Simulation summary

## trigonal Ni8Co3Fe (space group P-31m, no. 162), (10-10)-oriented surface, t_film = 11.0 Å
GAM results
net spin moment: 1.14 μB/atom

## hexagonal NiY6Si2 (space group P-62m, no. 189)
DFT (r2SCAN) results
electronic DOS in a window of about ±0.4 eV centered on the Fermi energy: 1.166 states/eV per atom
modulus of rigidity (Hill average): 25.70 GPa
Hill-averaged Young's modulus: 68.07 GPa
second-order elastic constant C11: 93.64 GPa
second-order elastic constant C12: 63.18 GPa
second-order elastic constant C13: 46.28 GPa

## tetragonal ZnAg4Sc5 (space group P4/mmm, no. 123), (101)-oriented surface, t_film = 6.6 Å
hybrid DFT (HSE06) results
remark: doubtful: it includes the strain energy of another functional's geometry
specific surface energy: 1.42 J m⁻²

## PbPo (space group Fm-3m), neutral Po-on-Pb antisite, 32-atom cell
DFT (PBEsol) results
remark: doubtful
total spin moment per cell: 0.466 μB
largest atomic spin magnetic moment: 0.126 μB